crystal; system; functional; remark; ¹⁷⁷Hf isotropic hyperfine parameter a_iso [MHz]; ¹⁷⁷Hf anisotropic hyperfine parameter b (A∥ = a + 2b) [MHz]
baddeleyite-type hafnia; vacancy-Sc pair (V_O–Sc_Hf), charge 0, spin 1/2, on the O site with 3 Hf at a mean 2.08 Å, about C1 symmetry, nucleus: Hf with 6 O at 2.04 to 2.22 Å, 3.43 Å from the atom with the most spin; DD-PBE0 on HSE06 geometries; "hardly checked against measurements for such a metal; the orbital term is left out, and may be large; the isotropic part lacks core polarization"; 83.4; 9.87